| formula | space group | case | theory | remark | result |
|---|---|---|---|---|---|
| Rh | No. 225 | unsupported (110) film with a thickness of 1.21 nm, made, 9 atomic layers, with 9.8 Cl atoms/nm² adsorbed in an ordered layer on the top face | DFT-r2SCAN | magnetic here, unlike the bulk, perhaps spuriously | Cl height above the topmost atom of the film 1.50 angstrom; d_min(Cl_ads–Rh) 2.42 angstrom; shortest distance from adsorbed Cl to Cl 2.69 Å |
| Cu | Fm-3m | free-standing 0.62 nm thick (111) film, 3 atomic layers, with 9 Cl atoms/nm² adsorbed in an ordered layer on the top face | DFT-r2SCAN | - | Cl height above the topmost atom of the film 2.02 angstrom; d_min(Cl_ads–Cu) 2.35 angstrom; shortest distance from adsorbed Cl to Cl 2.53 Å |
| CoSi2 | Fm-3m | free-standing 0.71 nm thick (100) film, 5 atomic layers, both faces Si-terminated, with 7.1 Cl atoms/nm² adsorbed in an ordered layer on the top face | DFT-r2SCAN | - | Cl height above the topmost atom of the film 2.03 angstrom; d_min(Cl_ads–Si) 2.09 angstrom |
| NiAl | No. 221 | unsupported (111) film with a thickness of 1.07 nm, made, 13 atomic layers, both faces Al-terminated, with 7.1 Cl atoms/nm² adsorbed in an ordered layer on the top face | DFT-r2SCAN | - | Cl height above the topmost atom of the film 2.08 angstrom; d_min(Cl_ads–Al) 2.08 angstrom |
| NbAs | No. 109 | unsupported (001) film with a thickness of 0.59 nm, made, 4 atomic layers, unlike faces with the top one Nb-terminated, with 8.3 Cl atoms/nm² adsorbed in an ordered layer on the top face | DFT-r2SCAN | - | Cl height above the topmost atom of the film 1.86 angstrom; d_min(Cl_ads–Nb) 2.55 angstrom |